| crystal | symmetry | theory | result |
|---|---|---|---|
| La3Hf2N6 | I4/mmm | r2SCAN | Hf–N nearest-neighbor distance 2.04 Å; La–N nearest-neighbor distance 2.35 Å |
| BaBiPuO6 | P-31c | r2SCAN+U | Pu–O nearest-neighbor distance 2.01 Å; Bi–O nearest-neighbor distance 2.34 Å; Ba–O nearest-neighbor distance 2.72 Å |
| La3Cd2As6 | C2/m | r2SCAN | Cd–As nearest-neighbor distance 2.64 Å; first-neighbor distance r(As–As) 2.90 Å; La–As nearest-neighbor distance 3.09 Å |
| FePdPtZn | I-4m2 | r2SCAN | Fe–Pd nearest-neighbor distance 2.66 Å; Fe–Pt nearest-neighbor distance 2.66 Å; Pd–Zn nearest-neighbor distance 2.66 Å |
| ZrMn4Ge6 | Fmm2 | r2SCAN | Mn–Ge nearest-neighbor distance 2.33 Å; Zr–Ge nearest-neighbor distance 2.91 Å |
| Pb2AcAgS4 | Cmcm | r2SCAN+rVV10 | Ag–S nearest-neighbor distance 2.56 Å; Pb–S nearest-neighbor distance 2.84 Å; Ac–S nearest-neighbor distance 2.99 Å |
| C14H7N3O6 | P2/c | r2SCAN+rVV10 | C–H nearest-neighbor distance 1.08 Å; C–O nearest-neighbor distance 1.21 Å; O–N nearest-neighbor distance 1.22 Å; first-neighbor distance r(C–C) 1.38 Å; C–N nearest-neighbor distance 1.40 Å |
| La4NiIr3 | Pmm2 | r2SCAN | Ni–Ir nearest-neighbor distance 2.61 Å; first-neighbor distance r(Ir–Ir) 2.95 Å; La–Ir nearest-neighbor distance 2.95 Å |
| SrFeTa2N4 | Cmcm | r2SCAN | Fe–N nearest-neighbor distance 1.89 Å; Ta–N nearest-neighbor distance 2.05 Å; Sr–N nearest-neighbor distance 2.46 Å |
| EuLu2Po4 | P2/m | r2SCAN+rVV10 | Lu–Po nearest-neighbor distance 3.04 Å; Eu–Po nearest-neighbor distance 3.24 Å |
| Sr3Au2 | P4/mbm | r2SCAN | first-neighbor distance r(Au–Au) 3.07 Å; Sr–Au nearest-neighbor distance 3.30 Å |
| SrCu2(BO3)2 | I-42m | r2SCAN+U | B–O nearest-neighbor distance 1.37 Å; Cu–O nearest-neighbor distance 1.93 Å; Sr–O nearest-neighbor distance 2.60 Å |